Computed values

When the band of the skeletal bend at CH bonded to two C and Ru (mixed with the bend of CH bonded to two C and Ru; skeletal bend at Ru bonded to five C and two O; the higher in wavenumber of 2 such; one mode per cell) at the reacting site before the step O-Ru(C5H5)* + H2O → O-Ru(OH)* + CpH (earlier: RuCp2 binds at O-H and loses Cp as CpH) on α-cristobalite SiO2(101) with 4.9 single silanols per nm² (1.6 nm² cell) is calculated with r2SCAN+rVV10, the proportion of the band due to the named motion is 50 %.

When the band of the skeletal bend at C bonded to two C and O (mixed with the Cu-O stretch of O bonded to C and Cu; the 3rd highest in wavenumber of 4 such; one mode per cell) at the reacting site after the step Cu(acac)2 → Cu(acac)* + acac* on bare (0001)-oriented Ru (1.0 nm² cell) is calculated with r2SCAN+rVV10 (remark: the product may have lower forms), the proportion of the band due to the named motion is 29 %.